TiFe4Si3 (space group #123)
functional: HISS
theoretical minimum vertical band gap: 1.736 eV
polycrystalline shear modulus in the Voigt-Reuss-Hill approximation: 204.2 GPa
E_Hill: 499.1 GPa
elastic constant C11: 568.9 GPa
elastic constant C12: 176.4 GPa
elastic constant C13: 151.6 GPa

ordered Hf2.5Ti0.5MoGa2 (space group #8)
functional: SevenNet-0 (machine-learned potential)
atomic volume: 18 Å³/atom